Computed values

hybrid DFT (HSE06) predicts that rhombohedral aluminum (Al) (R-3m, rhombohedral) has a computed energy gap of 0.00 eV. In experiments on Al (Fm-3m), the band gap is 0 eV (a metal, no gap).

DFT-PBEsol gives rhombohedral Y2Pt6Si (R-3m, rhombohedral) a computed energy gap of 0.00 eV.

HSE12s predicts that a (100)-oriented tetragonal HfPtPd2 surface (I4/mmm, tetragonal) (4.0 Å film) has a computed energy gap of 0.00 eV.

hybrid DFT (HSE06) predicts that a (010)-oriented orthorhombic TaMoSi surface (Ima2, orthorhombic) (6.0 Å film) has a computed energy gap of 0.00 eV.